{"compound": "AlLuSi", "space_group": "Cmcm, orthorhombic", "system": "(111)-oriented single crystal, current direction [1-10], completely diffuse boundary scattering at the surfaces", "method": "r2SCAN + a Boltzmann size-effect model", "remark": "not checked against measurements; its bulk resistivity comes from a calculation that missed its lab check", "thin-film resistivity at 295 K and 5 nm thickness [μΩ cm]": 56.7, "thin-film resistivity at 295 K and 10 nm thickness [μΩ cm]": 40.6, "thin-film resistivity at 295 K and 20 nm thickness [μΩ cm]": 32.0}
{"compound": "Ge(100)-2×1 saturated with one SH and one H per dimer (SH groups aligned on one side of the row)", "system": "band of the S-H stretch of weakly hydrogen-bonded SH bonded to Ge (one mode per cell) at the reacting site before the step S-H* + SiMe3(NMe2) → S-SiMe3* + HNMe2, cell area 1.3 nm²", "method": "r2SCAN+rVV10", "remark": "rough for a hydrogen-bonded group", "anharmonic vibrational frequency in the Morse approximation [cm-1]": 2479}
{"compound": "O2* → 2 O* on MeCp-precovered Rh(111) (1.9 MeCp nm⁻²)", "system": "surface cell area 1.57 nm²", "method": "harmonic transition-state theory on RPBE//rev-vdW-DF2", "remark": "any barrier to entering the layer is left out", "log10(reaction probability per collision from the gas) at 300 °C, site blocking by the layer ignored": 0.0}
{"compound": "the reaction Al(CH3CH(CH2)CH3)(acac)* → Al(acac)* + CH3CH(CH2)CH3* on Al/Ru-terminated RuAl(110)", "system": "acac: acetylacetonate", "method": "rev-vdW-DF2", "dTS(Al-C), breaking bond [Å]": 2.46, "imaginary frequency of the transition state (magnitude, rigid slab) [cm-1]": 105, "q_Bader(ads) at the TS [e]": 0.37, "ΔE_ZPE‡ for the forward reaction [eV]": 0.01}
{"compound": "gas-phase proton-transfer reaction Hf(CH3O)2Cl2 + CH3OH → Hf(CH3O)3Cl + HCl", "method": "PBE0-D3(BJ)//ωB97X-D3(BJ)", "remark": "the same calculation in ωB97M-V missed its lab check on transition metals' reaction enthalpies", "reaction enthalpy ΔHr (298 K) [kJ/mol]": 27.9}
{"compound": "Bi interstitial in a-TiB2", "system": "largest interstitial voids as initial sites, relaxed, arithmetic mean over sites", "method": "RPBE on r2SCAN geometries", "remark": "the same calculation in r2SCAN missed its lab check; a learned potential made the glass; the glass settled further at some sites; an estimate, as the glass settled further at some sites; single hops understate the barrier to diffusion", "dissolution energy at the saddle point of the lowest-barrier hop, relative to bulk Bi [eV]": 7.36}
{"compound": "a-In2O3", "system": "O atom (bonded to 4 In; 2.66 Å from the defect) at an O vacancy holding one H (charge -1; as H on metal; the missing O was bonded to 3 In; nearest metals In at 1.7 Å, In at 1.9 Å, In at 2.2 Å, In at 3.3 Å and In at 3.7 Å)", "method": "r2SCAN meta-GGA", "remark": "not checked against measurements; a learned potential made the glass; the structure isn't a minimum in HSE06; it may ionize in a larger cell; metals trap two of the electrons, and in HSE06 such forms are almost never as stable as charge +1; without the cell's charged background, about 0.2 eV higher per unit of positive charge; with the core hole its sign may differ", "initial-state contribution to the O 1s binding energy shift from the average over O atoms in the defect-free film [eV]": 0.01, "defect-induced initial-state shift in the O 1s binding energy of the same atom [eV]": -0.10}
{"compound": "wurtzite AlN", "space_group": "P63mc", "system": "Mg on Al's site next to interstitial H, charge +1, spin 1/2, about Cs symmetry, nucleus: Al with 4 N at 1.87 to 1.91 Å, 1.91 Å from the atom with the most spin", "method": "HSE06 hybrid DFT", "remark": "the isotropic part lacks core polarization", "a_iso(²⁷Al) [MHz]": -27.7, "axial part b of the aluminum-27 hyperfine interaction (A∥ = A_iso + 2b) [MHz]": 1.71}
{"compound": "diamond cubic Si", "system": "substitutional tellurium neighboring substitutional aluminum, spin magnetic moments of 0 and 1 μB in charge states +1 and 0, respectively", "method": "r2SCAN meta-GGA", "remark": "depends on the cell's size", "generalized coordinate change ΔQ, charge states +1/0 [amu^½ Å]": 0.77, "ΔR_max between charge states +1 and 0 [Å]": 0.05}
{"compound": "HfZrO4", "space_group": "Pc", "system": "La on Zr's site next to W on Hf's site, polar orthorhombic phase, Hf and Zr in alternate (001) planes, charge -1, spin 1, about C1 symmetry, nucleus: Zr with 7 O at 2.04 to 2.25 Å, 3.43 Å from the atom with the most spin", "method": "PBEsol on HSE06 geometries", "net unpaired spin inside the atomic Voronoi polyhedron [electrons]": 0.010}
{"compound": "monoclinic ZrO2", "space_group": "P21/c", "system": "Sr on Zr's site, net spin 1 μB at charge +1 and 0 μB at charge 0", "method": "r2SCAN meta-GGA", "remark": "the same atoms are lower as another defect; this method missed its lab check", "charge-state transition level (1+/0) referenced to the VBM [eV]": 0.15, "charge-state transition level (1+/0) under the CBM [eV]": 4.00}
{"compound": "gaseous Ni(dmae)2", "system": "name: bis(2-dimethylaminoethoxo)nickel", "method": "ωB97M-V//ωB97X-D3(BJ)", "weight of Ni-centered 3d orbitals in the vertical-ionization hole orbital [%]": 74, "weight of O-centered 2p orbitals in the vertical-ionization hole orbital [%]": 23, "RMS radius of the vertically ionized orbital [Å]": 1.3}
{"compound": "4H-SiC", "space_group": "P63mc, hexagonal", "system": "substitutional magnesium on the silicon site neighboring substitutional boron on the carbon site, quasi-cubic (k) C and Si sites, total magnetic moment 2 μ_B for q = +1 and 1 μ_B for q = 0, metastable configuration for q = 0", "method": "DD-r2SCAN", "remark": "one charge is never the lowest (negative U); from an extrapolated curve; such barriers missed their lab check, and real ones can be far lower", "classical activation energy for electron capture at charge +1, from the CC diagram [eV]": 0.26}
{"compound": "interstitial C near the interface of HfO2/SiO2 on Si(001) (model 2)", "system": "0.1 Å into the amorphous SiO2 from interface 3, the second interface of SiO2 with HfO2, bonded to 2 O + 1 Si at charge +2, bonded to 1 Hf + 1 O + 1 Si at charge -1", "method": "HSE06 hybrid DFT", "remark": "one site in one model; includes a wider rearrangement of the stack; not converged with the cell's size; this method missed its lab check", "effective correlation energy U for defect charge q = +1 [eV]": -0.14, "effective correlation energy U for defect charge q = 0 [eV]": 0.58}
{"compound": "amorphous In-Ga oxide (In:Ga = 3:1)", "system": "O atom (bonded to 3 In; to 4 In without the defect; 2.37 Å from the defect) (the lower in shift of 2 such) at interstitial H (charge -1; as a hydroxyl; nearest metals In at 2.4 Å, In at 2.6 Å, In at 2.8 Å, In at 2.8 Å and In at 3.5 Å)", "method": "r2SCAN meta-GGA", "remark": "not checked against measurements; a learned potential made the glass; it may ionize in a larger cell; metals trap two of the electrons, and in HSE06 such forms are almost never as stable as charge +1; includes a lasting rearrangement of the glass; without the cell's charged background, about 0.2 eV higher per unit of positive charge; with the core hole its sign may differ", "initial-state contribution to the O 1s binding energy shift from the average over O atoms in the defect-free film [eV]": -0.72, "defect-induced initial-state shift in the O 1s binding energy of the same atom [eV]": -0.84}
{"compound": "the reaction MoF5* + Al* → MoF4* + AlF* on Mo(110) precovered with 14.3 Al per nm²", "system": "1.12 nm² cell", "method": "optB88-vdW//rev-vdW-DF2", "remark": "the same calculation in rev-vdW-DF2 missed its lab check on clean surfaces' barriers; an adsorbed state may be short-lived; it may split as it lands", "ETS − EIS, with the reactants adsorbed separately as the initial state [eV]": 0.53}
{"compound": "InGaZnO4", "space_group": "P2/m", "system": "Rh on Ga's site, Ga and Zn ordered in rows, charge -1, spin 1/2, about Cs symmetry, nucleus: O with 2 Zn at 1.92 Å, 1 Ga at 1.96 Å and 1 Rh at 2.25 Å, 2.25 Å from the atom with the most spin", "method": "r2SCAN on HSE06 geometries", "remark": "in a test radical the isotropic part was over 25% off the all-electron value", "isotropic ¹⁷O hyperfine constant A_iso [MHz]": -78.7, "¹⁷O dipolar hyperfine coupling T (A∥ = a_iso + 2T) [MHz]": -15.8}
{"compound": "zinc-blende InP", "space_group": "F-43m, cubic", "system": "indium antisite on the phosphorus site, spin magnetic moments of 2 and 1 μB in charge states 0 and -1, respectively", "method": "HSE06 hybrid DFT", "generalized coordinate change ΔQ, charge states 0/-1 [amu^½ Å]": 3.19, "ΔR_max between charge states 0 and -1 [Å]": 0.15}
{"compound": "amorphous In-Ga-Zn-O (In:Ga:Zn = 2:3:1)", "system": "O atom (bonded to 2 In, 1 Ga and 1 Zn; 3.13 Å from the defect) at an O vacancy (charge 0; the missing O was bonded to 3 In and 1 Ga; nearest metals In at 1.7 Å, In at 2.3 Å, Ga at 2.5 Å, Ga at 2.8 Å and In at 2.8 Å)", "method": "r2SCAN meta-GGA", "remark": "not checked against measurements; a learned potential made the glass; with the core hole its sign may differ", "initial-state contribution to the O 1s binding energy shift from the average over O atoms in the defect-free film [eV]": 0.30, "defect-induced initial-state shift in the O 1s binding energy of the same atom [eV]": 0.14}
{"compound": "amorphous InGaO_x (In/Ga = 1/1)", "system": "O atom (bonded to 3 In; 2.99 Å from the defect) at interstitial H (charge +1; as a hydroxyl; nearest metals In at 2.5 Å, Ga at 2.7 Å, In at 2.7 Å, In at 2.8 Å and Ga at 2.9 Å)", "method": "LAK on r2SCAN geometries", "remark": "such values missed their lab check; a learned potential made the glass", "¹⁷O QCC (C_Q) [MHz]": 4.03}
{"compound": "the reaction Ni(CH2CHCH2)* → Ni* + CH2CHCH2* on Si-terminated NiSi2(111) precovered with 7.8 Si per nm²", "system": "1.15 nm² cell", "method": "rev-vdW-DF2", "remark": "this method missed its lab check on clean surfaces' barriers; the saddle has no imaginary mode on a rigid slab; DFT didn't follow the whole path; the clean surface's value is doubtful; it binds differently on the clean surface", "transition-state energy relative to that on the clean surface, both referenced to the gas phase [eV]": 0.47}
{"compound": "wurtzite AlN with Mg on 16.7% of the cation sites and Si on 16.7% of the cation sites", "system": "(0001) film at +3% biaxial strain, one quasi-random Al32Mg8Si8N48 cell, lowest unconstrained path found for polarization reversal in 48 formula units", "method": "HSE06 on r2SCAN+rVV10 geometries", "remark": "not checked against measurements", "ferroelectric switching barrier [meV per formula unit]": 72.8}
{"compound": "atomic O adsorbed on Ir(111) precovered with 7.8 Cl per nm²", "system": "1.03 nm² cell", "method": "rev-vdW-DF2", "remark": "this method missed its lab check on clean surfaces; the layer rearranges into a higher form than its reference, and a lower one may exist; the search may have missed a lower arrangement of the layer", "formation energy ΔEf with respect to gaseous H2O and H2 [eV]": 1.35, "change in E_ads with respect to the pristine surface (positive = less strongly bound) [eV]": 0.90}
{"compound": "single Al atom adsorbed on the Cu(100) surface at a biaxial tensile strain of 1.5%", "method": "r2SCAN+rVV10", "d(ad–Cu), shortest, most stable site [Å]": 2.42, "vertical distance above the outermost atom of the clean surface, at the minimum-energy site [Å]": 1.60, "net Bader charge at the lowest-energy adsorption site [e]": 0.96, "size of the adatom's Hirshfeld spin moment at its lowest-energy binding site [μ_B]": 0.00}
{"compound": "MoSi2", "space_group": "I4/mmm, tetragonal", "system": "(001) cleavage with P replacing Si atoms at the fracture plane, C11b structure, 2.44 P per nm² or 1 per 4 primitive cells of the plane, charge-neutral cell, cleaved between atomic planes 1.33 Å apart, Si-terminated on both sides", "method": "r2SCAN+rVV10 on r2SCAN geometries", "remark": "not checked against measurements", "change in unrelaxed cleavage energy per P atom with respect to the pristine crystal [eV]": -1.09, "maximum traction under rigid separation (estimated at the r2SCAN peak-traction opening) [GPa]": 35.1, "relative change in peak traction compared with the pure crystal, estimated at the r2SCAN peak opening [%]": -3.4}
{"compound": "gas-phase ligand exchange Ir(EtCp)(CO)2 + AlH3 → IrH(CO)2 + AlH2(EtCp)", "method": "transition-state theory with Eckart tunneling on r2SCAN-D4//ωB97X-D3(BJ)", "remark": "not checked against measurements; in ωB97M-V at 300 °C it's limited by the products' separation, so only an upper bound; one step's saddle wasn't found in DFT", "log₁₀ of the second-order rate constant (cm³ molecule⁻¹ s⁻¹) in the infinite-pressure limit at 100 °C": -21.4, "log₁₀ of the second-order rate constant (cm³ molecule⁻¹ s⁻¹) in the infinite-pressure limit at 200 °C": -18.3, "log₁₀ of the second-order rate constant (cm³ molecule⁻¹ s⁻¹) in the infinite-pressure limit at 300 °C": -16.5, "log₁₀ of the second-order rate constant (cm³ molecule⁻¹ s⁻¹) in the infinite-pressure limit at 400 °C": -15.8}
{"compound": "Si3N4 on the polar faces of Al0.25Ga0.75N", "system": "N vacancy (charge -1; 3.7 Å into the amorphous Si3N4 from the interface at the N face (000-1) of Al0.25Ga0.75N; nearest its centre are Si at 1.1 Å, Si at 2.2 Å and Si at 2.4 Å) in a stack", "method": "PBEsol on HSE06 geometries", "remark": "atoms' shifts narrowly missed their lab check; one small model of the interface", "initial-state N 1s binding energy shift due to the defect, for a single atom 2.9 Å from the defect centre [eV]": -0.21, "initial-state Si 2p binding energy shift due to the defect, for a single atom 3.1 Å from the defect centre [eV]": -0.03, "initial-state N 1s binding energy shift due to the defect, for a single atom 3.2 Å from the defect centre [eV]": -0.49, "defect-induced chemical shift of the nitrogen 1s binding energy (initial state, one atom, lower-valued of 2 environments at 3.3 Å from the defect centre) [eV]": -0.61, "defect-induced N 1s XPS binding energy shift in the initial-state approximation for the one atom of the higher-valued of 2 types located 3.3 Å from the center of the defect [eV]": -0.26, "initial-state Si 2p binding energy shift due to the defect, for a single atom 3.3 Å from the defect centre [eV]": -0.01}
{"compound": "product complex for the gas-phase protonolysis reaction IrF6 + CH3SH → Ir(CH3S)F5 + HF", "system": "total spin 3/2", "method": "ωB97M-V//ωB97X-D3(BJ)", "remark": "not checked against measurements; strong spin-orbit coupling is left out", "enthalpy relative to the separated reactants at 298 K [kJ/mol]": -165.6}
{"compound": "second transition state in the aqueous cleavage of the Si-Si bond of SiH(OSiH3)2-SiH3 (a cluster model of silicon's native oxide) by NH2O⁻", "system": "3 further explicit waters, etchant at 1 mol/L, associative path; at this point: Si-Si breaks", "method": "ωB97M-V/SMD//B3LYP-D4", "Wiberg index of the scissile Si–Si bond to the leaving group": 0.26, "intrinsic atomic orbital partial charge on the central silicon atom [e]": 1.56, "IAO charge on the leaving Si [e]": -0.20}
{"compound": "a single W adatom on Ag(111) under 1.5% of biaxial tension", "method": "r2SCAN+rVV10", "adatom–Ag bond length (shortest) at the lowest-barrier diffusion transition state [Å]": 2.69, "vertical distance above the clean surface's outermost atom at the saddle of the minimum-barrier hop [Å]": 2.05, "Bader charge at the saddle point of the lowest-barrier hop [e]": 0.24, "magnitude of the adatom's Hirshfeld magnetic moment (spin only) at the easiest hop's transition state [μ_B]": 4.33}
{"compound": "vapor-phase conversion of Ni(CH3)Cl and Al(CH3)3 into Ni(CH3)2 and Al(CH3)2Cl by exchange of ligands", "method": "r2SCAN-D4//ωB97X-D3(BJ)", "remark": "not checked against measurements", "H(TS) − H(separated reactants) at 298 K for triplet step 2 of 2 [kJ/mol]": -40.5}
{"compound": "diffusion of the interstitial C along the coincidence interface of tetragonal MoSi2(110) with Ti-terminated TiN(111)", "system": "commensurate 4:9 interface supercell, rotated 0.1°, TiN strained 0.9%/0.6%", "method": "GGA-PBEsol", "remark": "the same calculation in r2SCAN missed its lab check; an idealized interface", "defect segregation energy, E_seg, from the MoSi2 bulk to the boundary (negative for attraction) [eV]": -3.47}